Formula & Symmetry & Case & Theory & Remark & Result \\
\hline
Ga$_3$InZn$_{14}$O$_{20}$ & P2/m & - & DFT (r2SCAN) & - & K$_0$ 159 GPa \\
PdTlRbI$_4$ & Pmmm & (0 1 0) face, against: TiO2 & band alignment (HSE06, as a correction to r2SCAN+rVV10) & about 0.5 eV more on a face of like energy & HSE06 hole injection barrier from rutile TiO$_2$ -2.70 eV; lowest energy barrier for charge injection from rutile-phase TiO$_2$ with the HSE06 hybrid functional -2.70 eV \\
MnZnO$_2$ & R-3m & - & r2SCAN+U & - & formation enthalpy -1.78 eV per atom \\
Re$_2$VCa$_2$TlO$_{12}$ & C2/c & - & DFT (r2SCAN) & - & magnetic moment 0.00 μ_B/atom \\